Simulation summary

With DFT-r2SCAN, we obtain for the K_Si defect in beta-Si₃N₄ (P6₃/m) (remark: this charge state isn't settled) a closest potassium–nitrogen distance, charge state +2 of 2.25 Å, an off-center displacement of K (charge state +2) of 1.44 Å, a closest potassium–nitrogen distance, charge state +1 of 2.26 Å, an off-center displacement of K (charge state +1) of 1.37 Å, a closest potassium–nitrogen distance, charge state -2 of 2.44 Å and an off-center displacement of K (charge state -2) of 2.33 Å.

Calculations on the K_B defect in hexagonal BN with DD-RSH-CAM (remark: this charge state isn't settled) yield a closest potassium–nitrogen distance, charge state -2 of 2.39 Å and an off-center displacement of K (charge state -2) of 1.11 Å.